Computed values

| Formula | Space group | System | Method | Result |
|---|---|---|---|---|
| Ti5Ru3 | P4/mmm | - | DFT-PBEsol | lowest optical phonon at the zone centre (negative if imaginary) 86.00 cm⁻¹ |
| Mo3Sb | Pm-3n | - | DFT (LDA) | density of states within about 0.2 eV of the Fermi level 0.724 states/eV per atom |
| Cd2Pb3S5 | I4/mmm | +0.75% (100) biaxial strain | HISS+SOC | theoretical band gap 0.80 eV |
| Li4K2SbAs | Pmm2 | - | PBEsol+D3(BJ) | volume 22.7 Å³/atom |